Simulation summary

Within r2SCAN, Sc₄RuIn (C2/c, monoclinic) is found to have a calculated band gap of 0.00 eV.
Within r2SCAN, Sr3Cu2Sn4 (C2/m) is found to have a bulk modulus K of 46 GPa.
Nb3V3Sn2 (R32) was studied in r2SCAN, where its relative change in magnetic moment per unit volumetric strain, (dM/M)/(dV/V) equals 5.82 and its bulk modulus (K) equals 145 GPa.
Within r2SCAN, Mg7In5 (C2/m) is found to have an In-5s N(EF) per eV per In atom of 0.12 and an In-5p N(EF) per eV per In atom of 0.44.
Ca₂Au₂Ga (C2/m, monoclinic) was studied in r2SCAN, where its imaginary part of the interband dielectric function at 3 eV equals 7.5 and its imaginary part of the interband dielectric function at 5 eV equals 5.5.
Within r2SCAN, Ba₂SrZn (P4/mmm, tetragonal) is found to have a relative change in magnetic moment per unit volumetric strain, (dM/M)/(dV/V) of 0.49 and a bulk modulus (K) of 14.4 GPa.
Within r2SCAN, Pd₉BiSb₂ (P4/mmm, tetragonal) is found to have an average Bader volume per Pd atom of 16.2 Å3, an average Bader volume per Bi atom of 19.1 Å3 and an average Bader volume per Sb atom of 17.4 Å3.
SrSc₄Zn₅ (P4/mmm, tetragonal) was studied in r2SCAN, where its occupation n_3d per Sc atom equals 2.2, its barycentre of the filled part of the Sc 3d band referenced to the Fermi energy equals -1.52 eV, its occupation n_3d per Zn atom equals 9.9 and its barycentre of the filled part of the Zn 3d band referenced to the Fermi energy equals -7.22 eV.
Within r2SCAN+rVV10, K₂CeI₄Br₂ (C2/m, monoclinic) is found to have an average partial charge on potassium by Bader partitioning of 0.87 e, an average partial charge on cerium by Bader partitioning of 1.91 e, an average partial charge on iodine by Bader partitioning of -0.59 e and an average partial charge on bromine by Bader partitioning of -0.64 e.
Within r2SCAN, ZrFePd₆ (P4/mmm, tetragonal) is found to have a V/N of 15.2 Å³ per atom.
Within r2SCAN+rVV10, C₁₆H₁₂F₅NO₂ (P2₁, monoclinic) is found to have an n-type DOS effective mass of 12 m_0, a conduction band effective density of states Nc at 300 K of 1.1e+21 cm⁻³, a CB1–CB2 separation of 0.00 eV, a hole effective mass mp* of 12 m_0, a density-of-states mass md* for holes of 8.0 m_0 and a Nv at 300 K of 5.7e+20 cm⁻³.
RbNiVS₃ (P2₁/m, monoclinic) was studied in r2SCAN, where its worst-axis resistivity scaling figure of merit ρ0 × λ equals 301 ×10⁻¹⁶ Ω m² and its charge-current spin polarization Pj equals 13 %.
Within r2SCAN, PbEuCu₂F₈ (I422, tetragonal) is found to have a Eu spin moment magnitude (with SOC) of 6.29 μB, a Cu spin moment magnitude (with SOC) of 0.59 μB and a total spin moment (SOC included) of 4.98 μB per formula unit.
Within r2SCAN+rVV10, In(NH₃)(NH₂)F₂ (P2₁/c, monoclinic) is found to have a calculated band gap of 4.20 eV.
Sr2Pt(OH)8 (P21/c) was studied in r2SCAN, where its electric field gradient (EFG) Vzz at strontium nuclei equals -6.33 ×10²¹ V/m², its ηQ(Sr) equals 0.63, its absolute value of the nuclear quadrupole coupling constant of strontium equals 46.7 MHz and its highest nuclear quadrupole resonance frequency of strontium equals 7.53 MHz.
Within r2SCAN, Ag₄Mo₂O₉ (P1̄, triclinic) is found to have an Ag-4d N(EF) per eV per Ag atom of 0.53, a Mo-4d N(EF) per eV per Mo atom of 0.044 and an O-2p N(EF) per eV per O atom of 0.24.